Formula & Space group & Theory & Result \\
\hline
monoclinic Ag$_2$Au$_3$Hg$_2$Mg$_2$ & No. 8 & r2SCAN-L & near-Fermi-level density of states (DOS, window half-width ≈ 0.4 eV) 0.261 states/eV per atom \\
tetragonal CaNi$_8$ & No. 139 & PBEsol+DMFT & maximum long-time d-shell magnetic moment in the paramagnetic phase 0.314 μ_B; largest instantaneous d-shell magnetic moment 1.015 μ_B \\